Calculated properties

With CCSD(T)//ωB97X-D3(BJ), we obtain for gaseous TiBr4 (name: titanium tetrabromide) a vertical ionization energy of 10.61 eV. Calculations on gaseous GeH3(NHtBu) (name: (tert-butylamino)germane) with r²SCAN-D4//ωB97X-D3(BJ) (remark: not checked against measurements) yield a vertical ionization energy of 8.28 eV and an adiabatic ionization energy of 7.75 eV. Calculations on gaseous Al(SH) (name: (sulfanyl)aluminium) with PBE0-D3(BJ)//ωB97X-D3(BJ) (remark: not checked against measurements) yield a vertical ionization energy of 8.47 eV, an adiabatic ionization energy of 8.44 eV and a vertical electron affinity of 0.35 eV. Calculations on gaseous SiBr2 (name: dibromosilylene) with PBE0-D3(BJ)//ωB97X-D3(BJ) yield a vertical ionization energy of 9.51 eV and an adiabatic ionization energy of 9.10 eV. With PBE0-D3(BJ)//ωB97X-D3(BJ), we obtain for gaseous Si(NH2)(NMe2)2 (name: amidobis(dimethylamido)silicon) (remark: not checked against measurements) a vertical ionization energy of 6.22 eV, an adiabatic ionization energy of 5.09 eV, a vertical electron affinity of -0.01 eV, an adiabatic electron affinity of 0.83 eV and an anion vertical detachment energy of 1.53 eV. Calculations on gaseous PH2(NHMe) (name: (methylamino)phosphine) with B2GP-PLYP-D3(BJ)//ωB97X-D3(BJ) (remark: not checked against measurements) yield a vertical ionization energy of 9.34 eV and an adiabatic ionization energy of 8.11 eV. With r²SCAN-D4//ωB97X-D3(BJ), we obtain for gaseous XeF3 (name: xenon trifluoride) (remark: not checked against measurements) a vertical ionization energy of 11.87 eV, an adiabatic ionization energy of 10.86 eV, a vertical electron affinity of 3.38 eV, an adiabatic electron affinity of 3.99 eV and an anion vertical detachment energy of 4.23 eV. Calculations on gaseous AlPhCl2 (name: dichloro(phenyl)aluminium) with r²SCAN-D4//ωB97X-D3(BJ) (remark: not checked against measurements) yield a vertical ionization energy of 9.37 eV, an adiabatic ionization energy of 9.07 eV, an adiabatic electron affinity of 1.10 eV and an anion vertical detachment energy of 2.16 eV. Calculations on gaseous ScCp (name: (cyclopentadienyl)scandium) with ωB97M-V//ωB97X-D3(BJ) (remark: not checked against measurements) yield a vertical ionization energy of 5.38 eV, an adiabatic ionization energy of 5.33 eV, a vertical electron affinity of 0.59 eV, an adiabatic electron affinity of 0.66 eV and an anion vertical detachment energy of 0.67 eV. With r²SCAN-D4//ωB97X-D3(BJ), we obtain for gaseous PtHMe3 (name: hydridotrimethylplatinum) (remark: not checked against measurements) a vertical ionization energy of 8.14 eV, an adiabatic ionization energy of 7.49 eV, a vertical electron affinity of 0.47 eV, an adiabatic electron affinity of 1.50 eV and an anion vertical detachment energy of 2.41 eV. Calculations on gaseous Hf(NH2)4 (name: tetraamidohafnium) with B2GP-PLYP-D3(BJ)//ωB97X-D3(BJ) (remark: not checked against measurements) yield a vertical ionization energy of 8.90 eV and an adiabatic ionization energy of 8.26 eV. Calculations on gaseous GaMe(O2CH) (name: (formato)(methyl)gallium) with ωB97M-V//ωB97X-D3(BJ) (remark: not checked against measurements) yield a vertical ionization energy of 7.88 eV, an adiabatic ionization energy of 6.66 eV, a vertical electron affinity of 1.00 eV, an adiabatic electron affinity of 1.67 eV and an anion vertical detachment energy of 2.22 eV. Calculations on gaseous SnCl2(OtBu) (name: (tert-butoxo)dichlorotin) with B2GP-PLYP-D3(BJ)//ωB97X-D3(BJ) (remark: not checked against measurements) yield a vertical ionization energy of 8.82 eV, a vertical electron affinity of 2.91 eV, an adiabatic electron affinity of 3.77 eV and an anion vertical detachment energy of 4.40 eV. With B2GP-PLYP-D3(BJ)//ωB97X-D3(BJ), we obtain for gaseous PO2H (name: hydridodioxophosphorus) (remark: not checked against measurements) a vertical ionization energy of 12.91 eV, an adiabatic ionization energy of 12.39 eV, an adiabatic electron affinity of 1.19 eV and an anion vertical detachment energy of 2.17 eV. Calculations on gaseous AsF2Br (name: bromodifluoroarsine) with CCSD(T)//ωB97X-D3(BJ) yield a vertical ionization energy of 11.23 eV. Calculations on gaseous Bi(NH2)2 (name: diamidobismuth) with PBE0-D3(BJ)//ωB97X-D3(BJ) (remark: not checked against measurements) yield a vertical ionization energy of 6.92 eV, an adiabatic ionization energy of 6.56 eV, a vertical electron affinity of 0.55 eV, an adiabatic electron affinity of 1.06 eV and an anion vertical detachment energy of 1.21 eV. Calculations on gaseous Al(NH2)2 (name: diamidoaluminium) with B2GP-PLYP-D3(BJ)//ωB97X-D3(BJ) (remark: not checked against measurements) yield a vertical ionization energy of 7.73 eV, an adiabatic ionization energy of 6.61 eV, a vertical electron affinity of 0.65 eV, an adiabatic electron affinity of 0.95 eV and an anion vertical detachment energy of 1.24 eV. With ωB97M-V//ωB97X-D3(BJ), we obtain for gaseous HfH2Cl2 (name: dichlorodihydridohafnium) (remark: not checked against measurements) a vertical ionization energy of 11.29 eV, an adiabatic ionization energy (the cation is rearranged) of 9.21 eV, a vertical electron affinity of 0.68 eV, an adiabatic electron affinity of 0.89 eV and an anion vertical detachment energy of 1.48 eV. Calculations on gaseous CH3I (name: iodomethane) with CCSD(T)//ωB97X-D3(BJ) yield a vertical ionization energy of 9.43 eV and an adiabatic ionization energy of 9.36 eV. With CCSD(T)//ωB97X-D3(BJ), we obtain for gaseous Co(SiCl3) (name: (trichlorosilyl)cobalt) (remark: not checked against measurements) a vertical ionization energy of 8.48 eV and a vertical electron affinity of 1.47 eV. Calculations on gaseous Sb(OH)3 (name: trihydroxoantimony) with r²SCAN-D4//ωB97X-D3(BJ) (remark: not checked against measurements) yield a vertical ionization energy of 10.09 eV, an adiabatic ionization energy of 9.53 eV, an adiabatic electron affinity of 0.27 eV and an anion vertical detachment energy of 1.82 eV. Calculations on gaseous MoCpBr (name: bromo(cyclopentadienyl)molybdenum) with PBE0-D3(BJ)//ωB97X-D3(BJ) (remark: not checked against measurements) yield a vertical ionization energy of 6.63 eV, an adiabatic ionization energy of 6.46 eV, a vertical electron affinity of 0.76 eV, an adiabatic electron affinity of 0.81 eV and an anion vertical detachment energy of 0.80 eV. With r²SCAN-D4//ωB97X-D3(BJ), we obtain for gaseous TeHPh (name: hydrido(phenyl)tellurium) (remark: not checked against measurements) a vertical ionization energy of 8.18 eV and an adiabatic ionization energy of 7.66 eV. With B2GP-PLYP-D3(BJ)//ωB97X-D3(BJ), we obtain for gaseous VOBr3 (name: tribromooxovanadium) (remark: not checked against measurements; spin-contaminated) a vertical ionization energy of 10.77 eV.